DFT results

Task: estimate the r²SCAN result for Hf2IrAl3 (R-3m, #166).
Answer: D_calc 10.51 g/cm3, nearest-neighbor distance averaged over all atoms 2.727 Å, length of lattice vector a 5.225 Å, lattice parameter c 12.64 Å and ⟨dNN⟩ (Ir site, 6-fold coordination) 2.590 Å